monoclinic hafnium(IV) oxide [P21/c], Ru at an interstitial site, overall spin moment 0 μB when the defect charge is 0, 1 μB when it is -1, metastable arrangement when it is 0 by DD-r2SCAN (remark: a lower electronic state was found; one charge is never the lowest (negative U); such barriers missed their lab check, and real ones can be far lower) => nonradiative electron capture barrier in the Marcus approximation, charge state 0 before capture 0.00 eV
diamond cubic elemental silicon, Pt–Zn complex (Pt_Si–Zn_Si), total magnetic moment 0 μB for q = 0 and 1 μB for q = -1 by HSE06 (remark: other motions may carry the capture; such barriers missed their lab check, and real ones can be far lower) => hole capture barrier from Marcus theory (initial charge state -1) 1.05 eV